With DFT (r2SCAN), we obtain for Fe2Ni5Rh (Pbam) an atomic volume of 11 Å³ per atom.
Calculations on Y$_{2}$TiTaSi$_{2}$ (No. 115) with DFT (r2SCAN) yield an atomic volume of 21 Å³ per atom.